Calculated properties

zinc-blende InP (F-43m), Si on In's site next to interstitial H, charge 0, C3v symmetry by RPBE at r²SCAN's lattice → bond length r(H–Si) at the defect centre (64-site cell, one-point Brillouin-zone sampling) 1.538 Å